Calculated properties

CaScAsO in Pmma, S substituting for O, 1 in 8 / SevenNet-0 (machine-learned potential) / substitution energy 3.06 eV
Ni₂PtCo(100) surface in I-4m2, 3.6-Å-thick slab / r2SCAN meta-GGA / γ_surf 2.27 J/m²
Pt₃PdFe in Cm / GGA-PBEsol / formation energy from the elements -0.11 eV per atom
SnPtS3Se in Cm, sheet, 1 layer / r2SCAN+D3(BJ) (remark: doubtful) / EA 4.77 eV
MgAuP in P3m1, (11-20) surface, 8.2 Å film / r2SCAN meta-GGA / ionisation energy 4.39 eV
GaCdAsS(11-20) surface in R3m, 8.1-Å-thick slab / DFT-LDA / ionisation energy 5.72 eV
VTaN in P3m1, Nᵢ[0] center, vs. pure elements, 27 atoms/cell / DFT-LDA (remark: doubtful: it includes the strain energy of another functional's geometry) / ΔEf -1.90 eV
Ni₂Co₃O₈(100) surface in C2/m, 8.9-Å-thick slab / r2SCAN meta-GGA / density of electronic states g(E) within roughly 0.2 eV on either side of the Fermi level 0.379 states/eV per atom / spin polarisation of the electronic states near the Fermi level 52.40 % / maximum local spin moment 1.443 μB
Ti4CrGa3 in I4/mmm / r2SCAN+SOC / density of electronic states g(E) within roughly 0.4 eV on either side of the Fermi level 0.728 states/eV per atom
Sn₃Au₃In in R-3 / GGA-PBEsol (remark: without LO-TO splitting) / ω_max(Γ) 145 cm⁻¹
Rh₅Sc₂B₂Ge in P4/mbm / optPBE-vdW / density of electronic states g(E) within roughly 0.4 eV on either side of the Fermi level 0.275 states/eV per atom
GaCs₃F₆(11-20) surface in R-3, 10.1-Å-thick slab / HSE06 hybrid DFT (remark: doubtful: the cells may differ in a second way, such as a distortion that only some of them made, so their differences needn't come from the stated change) / computed band-gap energy 7.18 eV
PtW₃ in Pm-3n / GGA-PBEsol / formation energy from the elements -0.01 eV per atom
SbBO₃, Ti_Sb center in a sheet, on 1 of 6 sublattice sites / BEEF-vdW (remark: doubtful) / EA 3.02 eV
Pb3SnS3Se in R3m, (11-20) surface, 6.3 Å film / r2SCAN meta-GGA (remark: doubtful: the cell's symmetry or starting geometry may have kept it from a lower structure) / γ_surf 0.44 J/m²
AgYCa₂(110) surface in P4mm, 5.2-Å-thick slab / MGGAC / density of electronic states g(E) within roughly 0.2 eV on either side of the Fermi level 0.860 states/eV per atom
Cu₂SiO₃(110) surface in Cmc2₁, 4.7-Å-thick slab / sX-LDA / computed minimum vertical band gap 3.185 eV
cubic Laves phase Al₂La, V_La[0] center, supercell size: 24 atoms / r2SCAN meta-GGA / density of electronic states g(E) within roughly 0.4 eV on either side of the Fermi level 0.514 states/eV per atom
Ca2CdAuZn4 in Pm / SOGGA (remark: doubtful: it includes the strain energy of another functional's geometry) / energy of mixing ΔE_mix (reference states: CaAuZn₂ and CaCdZn₂, both in space group Cmcm) 13.35 meV atom⁻¹
VB₃ in R-3m, Bᵢ[0] center, supercell size: 32 atoms / r2SCAN meta-GGA / density of electronic states g(E) within roughly 0.4 eV on either side of the Fermi level 0.214 states/eV per atom
GdSr₂O₄(010) surface in Pbam, 15.1-Å-thick slab / HSE06 hybrid DFT / net magnetic moment μ 0.86 μB per atom
AlMgCa in P-62m, In_Al center (next to 6 Ca and 3 Mg), on 1 of 9 sublattice sites / r2SCAN meta-GGA / average bond length at the dopant site (9 nearest neighbors) 3.181 Å / change in cell volume per atom 0.698 %
NiRhF6 in R-3, O substituting for F, 16.7% O / r2SCAN meta-GGA / maximum local spin moment 1.582 μB
Bi₂SnZn(110) surface in I-42d, 4.6-Å-thick slab / r2SCAN+SOC / EA 4.11 eV